First-principles data

- ZnIn2TeS3(001) slab in P2/m: HSE06, with the vacuum from r²SCAN+rVV10 E_vac − E_CBM (HSE06, most stable face) 4.43 eV